Computed values

We ran PBEsol on the band of the antisymmetric Ga-N stretch of N bonded to three Ga and Hf (mixed with the motion of the slab's own bonds; Ga-N stretch of N bonded to three Ga and Hf; the 2nd highest in wavenumber of 3 such; 2 modes per cell) at the reacting site after the step HfCl4 → HfCl3* + Cl* on bare GaN(10-10) (1.0 nm² cell) (remark: the product may have lower forms) and found that its mean length of the stretching bonds is 1.971 Å.
We ran rev-vdW-DF2 on the band of the Mo-O stretch of O bonded to Mo (one mode per cell) at the reacting site after the step MoOCl4 → MoOCl3* + Cl* on uncovered (110) face of molybdenum (cell area 1.1 nm²) (remark: the product may have lower forms) and found that its mean length of the stretching bonds is 1.702 Å.
When the band of the Si-H stretch of SiH bonded to two Ge and Si (one mode per cell) at the reacting site after the step SiH3CH3(g) → SiH2CH3* + H* (at the two atoms of one dimer (bare Si and bare Si)) on clean Si0.25Ge0.75(001)-2×1 slab (cell area 2.5 nm²) is calculated with rev-vdW-DF2 (remark: the product may have lower forms), the mean length of the stretching bonds is 1.508 Å.
We ran PBEsol on the band of the symmetric Si-C stretch of CH3 bonded to Si (mixed with the symmetric Si-O stretch of O bonded to two Si; one mode per cell) at the reacting site before the step O-SiMe3* + AlMe3 → O-AlMe2* + SiMe4 (earlier: SiMe3(NMe2) binds at O-H and loses NMe2 as HNMe2) on α-cristobalite SiO2(101) with 4.9 single silanols per nm² (1.6 nm² cell) and found that its mean length of the stretching bonds is 1.864 Å.